DFT results

## SrCa3Pd4P4 (space group Pmm2)
GGA-PBEsol results
remark: doubtful: the cell and its end members may not have kept one structure
mixing energy relative to CaPdP and SrPdP in the Pmc21 structure: 9.862 meV per atom

## (11-20)-oriented rock-salt SnTe surface, 8.9 Å slab
r2SCAN meta-GGA results
remark: doubtful: it includes the strain energy of another functional's geometry
specific surface energy: 0.21 J m⁻²